Simulation summary

amorphous multicomponent oxide with In, Ga and Zn cations in a mole ratio of 1:1:2, O atom (bonded to 1 Ga and 2 Zn; 3.71 Å from the defect) at interstitial H (charge +1; as a hydroxyl; nearest metals Ga at 2.4 Å, Zn at 2.5 Å, Zn at 2.6 Å, Zn at 2.8 Å and Ga at 2.9 Å)
functional: r²SCAN
remark: such values missed their lab check; a learned potential made the glass
¹⁷O QCC (C_Q): 4.16 MHz
asymmetry parameter of the nuclear quadrupole interaction: 0.84

second transition state in the aqueous cleavage of the Ge-Ge bond of Ge(GeH3)2(OH)-GeH3 (a cluster model of germanium) by OH⁻, 3 further explicit waters, etchant at 1 mol/L, associative path; at this point: Ge-Ge breaks
functional: B3LYP-D4/C-PCM
r(Ge–Ge_leaving): 3.566 Å
imaginary frequency (absolute value): 33 cm^-1

bare (110) face of tungsten, reaction Hf(NO3)4 → HfN4O12* (with its ring open) at a full inhibitor layer of bis(dimethylamino)dimethylsilane (bound by SiMe2(NMe2)2 → SiC4H12N* + C2H6N*; 1.3 per nm²), at a gas pressure of 10 Pa, in a 1.48 nm² simulation cell
functional: transition-state theory on r2SCAN+rVV10
remark: not checked against measurements; a product has no bond to the surface, and might desorb; other bonds change too; the adsorbed precursor is ionized, so this holds only at about one per cell; with estimated vibrations
base-10 logarithm of the per-site net rate in s⁻¹ at 150 °C, assuming no competing reactions: 4.1
base-10 logarithm of the per-site net rate in s⁻¹ at 250 °C, assuming no competing reactions: 4.0
base-10 logarithm of the per-site net rate in s⁻¹ at 350 °C, assuming no competing reactions: 4.0

wurtzite GaN (space group P63mc), interstitial N, net spin 1 μB at charge +2 and 2 μB at charge +1
functional: HSE06
remark: such energies were too low in their lab check
Eem^vert (e⁻ capture, initial q = +2): 1.77 eV
vertical hole photoionization energy of the defect in charge state +2: 1.45 eV

Ta3N5 (space group Cmcm), Cu on Ta's site, on the 8f site with 6 N neighbours at a mean 2.09 Å
functional: HSE06
remark: this method missed its lab check
upper limit of the stable charge-state range: 2 e

beta-N4Si3 (space group P63/m), Y dopant on a Si site, M_tot = 1 μ_B at q = 0, M_tot = 0 μ_B at q = -1
functional: HISS
remark: this method missed its lab check
(0/-) thermodynamic transition level above the valence band edge: 1.06 eV
(0/-) thermodynamic transition level below the conduction band edge: 5.56 eV

SiHOC(CH3)(CHC(CH3)(O))(ads) → SiOC(CH3)(CHC(CH3)(O))(ads) + H(ads) on Ir(111)
functional: RPBE//rev-vdW-DF2
remark: not checked against measurements
ΔE_rxn (species adsorbed separately): 0.11 eV

dissociative electron capture by gaseous MgHCl to give MgH⁻ and atomic chlorine
functional: ωB97M-V//ωB97X-D3(BJ)
remark: not checked against measurements
minimum energy thermochemically required for the reaction at 0 K: 4.11 eV